RPBE ΔSCF on r²SCAN+rVV10 geometries gives a surface Ni atom (bonded to 6 Al and 4 Ni, and to Zr of the adsorbate; 0.1 Å below the adsorbate-free surface's top heavy atom) beside intact adsorbed Zr(NMe2)4 on bare NiAl (110) substrate (surface concentration Γ = 1.08 nm⁻²) (remark: its lab check passed, but had no case like this) a Ni 2p3/2 core-level binding energy relative to E_F (calibrated against one experimental peak) of 852.98 eV and a Ni 2p3/2 CLS relative to the substrate component of 0.11 eV.